crystal; space group; system; theory; frequency of the lowest Γ-point optical mode (negative values denote imaginary frequencies) [1/cm]
rhombohedral InGaPAs; R3m, No. 160; (0001) in-plane biaxial strain of -3%; r²SCAN; 42.03
tetragonal Zn₄AuCu; P4/mmm, No. 123; -; GGA-PBEsol; 73.81